{"compound": "bare Ru(0001) versus amorphous SiO2 with 4.1 OH per nm²", "system": "initial uptake of MoCl5 after the inhibitor bis(dimethylamino)dimethylsilane (100 Pa; a layer with a one-molecule gap in each cell wherever it stays), precursor at 10 Pa", "method": "transition-state theory on r2SCAN+rVV10 (no better than guessing on published processes)", "remark": "this method missed its lab check on sticking probabilities; first steps on ideal surfaces, not a film's selectivity; one patch of a glass that a learned potential made; the slab has a lower form; this approach missed its lab check on selectivity; uptake on Ru(0001) is rough", "log10 of the uptake selectivity for Ru(0001) over SiO2 (ratio of rates) at 250 °C": 4.9}